We ran DFT-LDA on PbNbO3 (space group Pm-3m) and found that its ν_VRH is 0.403, its vL (polycrystal) is 5.523 km s⁻¹, its vt (polycrystal) is 2.228 km s⁻¹ and its Debye temperature derived from elastic moduli is 320.1 K.
We ran GGA-PBE on MnCdV2O7 (space group C2) and found that its ν_VRH is 0.385, its vL (polycrystal) is 5.053 km s⁻¹, its vt (polycrystal) is 2.183 km s⁻¹ and its Debye temperature derived from elastic moduli is 307.5 K.